Calculated properties

transition-state theory on HSE06-D3(BJ)//r2SCAN+rVV10 with a CCSD(T) cluster correction gives the etch step (*O)SiCl3 + HCl(g) + H2O(g) → *OH + H2O(g) + SiCl4(g) (HCl breaking the last Si-O back bond, with H2O as the proton's relay; once the site has reacted with 1 HCl) on (0001)-oriented α-quartz (SiO2) with 9.7 × 10¹⁴ geminal surface hydroxyls per cm² (1.44 nm² slab model) (remark: r2SCAN+rVV10 missed its lab check on barriers; a lower adsorbed state, with the proton already passed, may exist) a decadic logarithm of the barrier-crossing rate constant in s⁻¹ from the adsorbed state at 25 °C of -8.5, a decadic logarithm of the barrier-crossing rate constant in s⁻¹ from the adsorbed state at 250 °C of 0.6 and a decadic logarithm of the barrier-crossing rate constant in s⁻¹ from the adsorbed state at 600 °C of 5.4.
transition-state theory on rev-vdW-DF2//r2SCAN+rVV10 predicts that the reaction HfCl4 → HfCl3* + Cl* (dissociative adsorption) on bare α-Al2O3(0001) (1.37 nm² cell) (remark: r2SCAN+rVV10 missed its lab check on barriers) has a log k (base 10, s⁻¹) referenced to the adsorbed state, T = 100 °C of 8.9, a log k (base 10, s⁻¹) referenced to the adsorbed state, T = 200 °C of 9.7, a log k (base 10, s⁻¹) referenced to the adsorbed state, T = 300 °C of 10.3 and a log k (base 10, s⁻¹) referenced to the adsorbed state, T = 400 °C of 10.7.
transition-state theory on rev-vdW-DF2//r2SCAN+rVV10 predicts that the reaction PH2* → PH* + H* (decomposition of an adsorbed fragment; the group's H moves to a surface Si atom that is three or more bonds from its site, and its P atom bonds to a surface Si atom that is bonded to its site) at neighbouring atoms of two dimers in one row (Si-PH2 and Si-H) on clean Si(001)-(2×1) apart from the reaction site (lateral cell area of 2.36 nm²) (remark: r2SCAN+rVV10 missed its lab check on barriers; a state with two lone dangling bonds may have a lower, spin-polarized form; the reference surface isn't in its lowest form) has a log10[k(400 °C)/s⁻¹] of 8.0, a log10[k(600 °C)/s⁻¹] of 8.9, a log10[k(800 °C)/s⁻¹] of 9.5 and a log10[k(1000 °C)/s⁻¹] of 9.9.
transition-state theory on r2SCAN+rVV10 gives the reaction PH3(g) → PH2* + H* (dissociative adsorption) at the two atoms of one dimer (bare Si and bare Si) on clean Si(001)-2×1, with one Ga atom just under the site (2.36 nm² cell) (remark: this method missed its lab check on barriers; the adsorbed state is at another site) a log k (base 10, s⁻¹) referenced to the adsorbed state, T = 400 °C of 7.5, a log k (base 10, s⁻¹) referenced to the adsorbed state, T = 600 °C of 8.6, a log k (base 10, s⁻¹) referenced to the adsorbed state, T = 800 °C of 9.3 and a log k (base 10, s⁻¹) referenced to the adsorbed state, T = 1000 °C of 9.8.
transition-state theory on HSE06-D3(BJ)//r2SCAN+rVV10 predicts that the reaction N-H* + SiH2Cl2 → N-SiH2Cl* + HCl (first ligand exchange) on β-Si3N4(0001), surface coverage 6.0 NH2 nm⁻² and 6.0 NH nm⁻² (lateral cell area of 1.50 nm²) (remark: r2SCAN+rVV10 missed its lab check on barriers; the products lie above the transition state; the saddle may be that of another motion) has a log k (base 10, s⁻¹) referenced to the adsorbed state, T = 300 °C of 9.6 and a log k (base 10, s⁻¹) referenced to the adsorbed state, T = 400 °C of 10.0.
transition-state theory on rev-vdW-DF2//r2SCAN+rVV10 gives the reaction N-AlMe2* + NH3 → N-AlMe(NH2)* + CH4 (co-reactant's ligand exchange; following N-H* + AlMe3 → N-AlMe2* + CH4; the grafted Al is bonded to one N and one NH2 of the surface) on AlN(10-10), with one NH2 on each top Al and one H on each top N (0.93 nm² cell) (remark: r2SCAN+rVV10 missed its lab check on barriers; a higher saddle may lie on the way) a log k (base 10, s⁻¹) referenced to the adsorbed state, T = 300 °C of 0.3 and a log k (base 10, s⁻¹) referenced to the adsorbed state, T = 400 °C of 2.2.
transition-state theory on rev-vdW-DF2//r2SCAN+rVV10 gives the reaction SiCl2(g) + H* → SiHCl2* (insertion in a surface bond) at a surface Si atom on H-covered Si(001)-2×1, with one Ge atom just under the site (2.36 nm² cell) (remark: not checked against measurements) a log k (base 10, s⁻¹) referenced to the adsorbed state, T = 800 °C of 9.3 and a log k (base 10, s⁻¹) referenced to the adsorbed state, T = 1000 °C of 9.7.
transition-state theory on RPBE//r2SCAN+rVV10 predicts that the reaction N2H4 → NH2* + NH2* (dissociative adsorption) on pristine W(110) surface (lateral cell area of 1.13 nm²) (remark: r2SCAN+rVV10 missed its lab check on barriers) has a log k (base 10, s⁻¹) referenced to the adsorbed state, T = 100 °C of 11.1, a log k (base 10, s⁻¹) referenced to the adsorbed state, T = 200 °C of 11.6, a log k (base 10, s⁻¹) referenced to the adsorbed state, T = 300 °C of 11.9 and a log k (base 10, s⁻¹) referenced to the adsorbed state, T = 400 °C of 12.2.
transition-state theory on RPBE//r2SCAN+rVV10 gives the etch step *RuOCl2 + *Cl → RuOCl3(g) (the Ru is an adatom, and takes Cl from the terrace) on Ru(0001) with 4.0 Cl per nm² on its terrace (1.01 nm² cell) (remark: not checked against measurements; the products lie above the transition state; the saddle may be that of another motion) a lg(k/s⁻¹) for passage over the barrier at 25 °C of 0.5, a lg(k/s⁻¹) for passage over the barrier at 250 °C of 5.7 and a lg(k/s⁻¹) for passage over the barrier at 600 °C of 8.4.
transition-state theory on HSE06-D3(BJ)//r2SCAN+rVV10 gives the reaction O-H* + (O)2Hf(NMe2)2* → (O)3Hf(NMe2)* + HNMe2 (later ligand exchange; following O-H* + Hf(NMe2)4 → O-Hf(NMe2)3* + HNMe2 and then O-H* + O-Hf(NMe2)3* → (O)2Hf(NMe2)2* + HNMe2; the grafted Hf is bonded to three O of the surface) on hydroxylated monoclinic HfO2(001), with 7.6 bridging OH per nm² (1.06 nm² cell) (remark: r2SCAN+rVV10 missed its lab check on barriers; may be largely strain) a log10[k(100 °C)/s⁻¹] of 4.9, a log10[k(200 °C)/s⁻¹] of 6.8, a log10[k(300 °C)/s⁻¹] of 8.0 and a log10[k(400 °C)/s⁻¹] of 8.8.
transition-state theory on r2SCAN+rVV10 gives the reaction O-H* + GaEt3 → O-GaEt2* + C2H6 (first ligand exchange) on hydroxylated wz-ZnO(0001) with 5.6 bridging OH per nm² (lateral cell area of 1.08 nm²) (remark: this method missed its lab check on barriers; the polar slab has an unscreened field) a log10(k/s⁻¹) from an intermediate at 100 °C of 0.9, a log10(k/s⁻¹) from an intermediate at 200 °C of 3.4, a log10(k/s⁻¹) from an intermediate at 300 °C of 5.0 and a log10(k/s⁻¹) from an intermediate at 400 °C of 6.1.
transition-state theory on HSE06-D3(BJ)//r2SCAN+rVV10 gives the reaction O-Si(OEt)3* + H2O → O-Si(OH)(OEt)2* + EtOH (co-reactant's ligand exchange; following O-H* + Si(OEt)4 → O-Si(OEt)3* + EtOH; the grafted Si is bonded to one O of the surface) on non-crystalline InGaZnO4 with 6.9 surface OH per nm² (lateral cell area of 1.16 nm²) (remark: r2SCAN+rVV10 missed its lab check on barriers; one patch of a glass that a learned potential made; the barrier may be largely the molecule's release from another site) a log k (base 10, s⁻¹) referenced to the adsorbed state, T = 300 °C of 1.0 and a log k (base 10, s⁻¹) referenced to the adsorbed state, T = 400 °C of 2.7.
transition-state theory on r2SCAN+rVV10 predicts that the reaction CH3* + H* → CH2* + H2(g) (elimination from an adsorbed fragment; the group's H leaves with the other site's H, and its C atom bonds to that site) at an atom of a step's edge and the lower terrace's nearest (Si-CH3 and C-H) on 4H-SiC(000-1) with bilayer-height steps and H termination away from the reaction site (lateral cell area of 2.62 nm²) (remark: not checked against measurements) has a log10[k(1100 °C)/s⁻¹] of -0.4, a log10[k(1350 °C)/s⁻¹] of 2.0 and a log10[k(1600 °C)/s⁻¹] of 3.8.
transition-state theory on RPBE//r2SCAN+rVV10 gives the reaction H* + H* → H2(g) (recombinative desorption) at two top atoms that surface each other across a trough (Ge-H and Ge-H) on hydrogen-terminated Ge(110) surface (lateral cell area of 1.36 nm²) (remark: r2SCAN+rVV10 missed its lab check on barriers) a log10[k(300 °C)/s⁻¹] of 1.5, a log10[k(400 °C)/s⁻¹] of 3.5 and a log10[k(500 °C)/s⁻¹] of 5.0.